Calculations on InScTe3 (space group P21/m, monoclinic) with r2SCAN+D3(BJ)+SOC yield a hole mass (harmonic mean over directions) of 0.340 m_e. With AM05, we obtain for AlAuTe2 (space group R-3m, rhombohedral) a hole mass (harmonic mean over directions) of 0.393 m_e. With DFT-r2SCAN, we obtain for PbTlTeI (space group R3m, rhombohedral) a hole mass (harmonic mean over directions) of 0.373 m_e. Calculations on CdNaTeI (space group R3m, rhombohedral) with mTASK (remark: doubtful) yield a hole mass (harmonic mean over directions) of 0.459 m_e. With PBEsol+D3(BJ), we obtain for GaCs2F5 (space group P4/mmm, tetragonal) a hole mass (harmonic mean over directions) of 3.949 m_e. With DFT-r2SCAN, we obtain for ZrIn2MgN4 (space group I-42m, tetragonal) a hole mass (harmonic mean over directions) of 1.962 m_e. With DFT-r2SCAN, we obtain for Mg4GeSe5 (space group I4/m, tetragonal) a hole mass (harmonic mean over directions) of 0.217 m_e, a shear modulus (Hill average) of 44.03 GPa, a Young's modulus (Hill average) of 107.8 GPa, a highest zone-centre vibration of the computed cell of 235.8 cm⁻¹, a Poisson's ratio (Hill average) of 0.225 and a longitudinal speed of sound in a polycrystal of 5.268 km/s. With DFT-PBEsol, we obtain for Sn3Ti2C5 (space group R3m, rhombohedral) a hole mass (harmonic mean over directions) of 0.431 m_e, a shear modulus (Hill average) of 65.34 GPa, a Young's modulus (Hill average) of 170.7 GPa, an elastic constant C11 of 256.9 GPa and an elastic constant C12 of 116.6 GPa. Calculations on ZnMg5Te2SSe3 (space group P1, triclinic) with OFR2 yield a hole mass (harmonic mean over directions) of 0.906 m_e and an energy of mixing from Mg5ZnS3Se3 and Mg5ZnTe3Se3 in the R3 structure of -0.235 meV/atom. With DFT-PBEsol, we obtain for SnRbS2F (space group P21/m, monoclinic) (remark: doubtful) a hole mass (harmonic mean over directions) of 2.550 m_e. Calculations on AlCuSTe (space group I212121, orthorhombic) with DFT-r2SCAN yield a hole mass (harmonic mean over directions) of 0.416 m_e. Calculations on Sn2NiFeNb2 (space group I-42d, tetragonal) with DFT-PBEsol yield a hole mass (harmonic mean over directions) of 2.444 m_e, a shear modulus (Hill average) of 80.05 GPa, a Young's modulus (Hill average) of 207.1 GPa, an elastic constant C11 of 301.9 GPa and an elastic constant C12 of 98.68 GPa. With TASK, we obtain for HgCd3S3Te (space group R3m, rhombohedral) a hole mass (harmonic mean over directions) of 0.356 m_e. With DFT-r2SCAN, we obtain for Ba2In2O5 (space group C2/m) (remark: doubtful: two programs disagree under PBEsol) a hole mass (harmonic mean over directions) of 1.501 m_e. With DFT-PBEsol, we obtain for Mg4CsP3 (space group P4/mmm, tetragonal) a hole mass (harmonic mean over directions) of 1.246 m_e, a shear modulus (Hill average) of 21.35 GPa, a Young's modulus (Hill average) of 52.31 GPa, an elastic constant C11 of 89.58 GPa and an elastic constant C12 of 16.00 GPa. With DFT (LDA), we obtain for SnSi7C8 (space group F-43m, cubic) a hole mass (harmonic mean over directions) of 0.662 m_e. Calculations on BeMg2BN3 (space group P63/mmc, hexagonal) with DFT-r2SCAN yield a hole mass (harmonic mean over directions) of 1.090 m_e. Calculations on CdPb2HgSTe3 (space group Pm) with DFT (LDA) (remark: doubtful) yield a hole mass (harmonic mean over directions) of 0.398 m_e. Calculations on CdHgZn2Te4 (space group P3m1) with TASK yield a hole mass (harmonic mean over directions) of 0.240 m_e. Calculations on Zn2OS (space group I-42d, tetragonal) with BEEF-vdW yield a hole mass (harmonic mean over directions) of 0.439 m_e. With DFT (LDA), we obtain for Rb2SeBr4 (space group I4/mmm) a hole mass (harmonic mean over directions) of 4.846 m_e. Calculations on Mo2HfO8 (space group P-3m1, trigonal) with r2SCAN+D3(BJ) yield a hole mass (harmonic mean over directions) of 3.164 m_e. With SOGGA, we obtain for CsK2Na2H5 (space group C2/m) a hole mass (harmonic mean over directions) of 1.401 m_e. With DFT-r2SCAN, we obtain for Mg2CaNSb (space group P4/mmm, tetragonal) a hole mass (harmonic mean over directions) of 0.134 m_e. Calculations on Na3Rb2CsSb2 (space group R-3m, rhombohedral) with PBEsol+D3(BJ) (remark: doubtful) yield a hole mass (harmonic mean over directions) of 0.863 m_e. Calculations on Sn2HfS4Se2 (space group P-3m1, trigonal) with r2SCAN+D3(BJ) yield a hole mass (harmonic mean over directions) of 0.513 m_e. With MS1, we obtain for TiZrPb2O6 (space group Cm, monoclinic) a hole mass (harmonic mean over directions) of 0.574 m_e. With AK13, we obtain for Al3In2As2Sb3 (space group Imm2, orthorhombic) a hole mass (harmonic mean over directions) of 0.241 m_e. With MS-B86bl, we obtain for WHfK2O6 (space group Fm-3m, cubic) (remark: doubtful) a hole mass (harmonic mean over directions) of 1.593 m_e. Calculations on Gd3GaO6 (space group R3) with DFT-PBEsol (remark: doubtful) yield a hole mass (harmonic mean over directions) of 3.942 m_e. With DFT-r2SCAN, we obtain for Mg2CuAs2O8 (space group P-1, triclinic) (remark: doubtful) a hole mass (harmonic mean over directions) of 3.349 m_e. Calculations on Zn2NaRbP2 (space group P-3m1, trigonal) with DFT-r2SCAN yield a hole mass (harmonic mean over directions) of 0.228 m_e.